Calculated properties

When AgAlS₂O₈ (space group C2/m, No. 12) is calculated with DFT (r2SCAN), the mean distance from the Al site to its 6 nearest neighbours is 1.881 Å.
When AlBiO3 (space group C2/m) is calculated with hybrid DFT (HSE06), the mean distance from the Al site to its 6 nearest neighbours is 1.935 Å.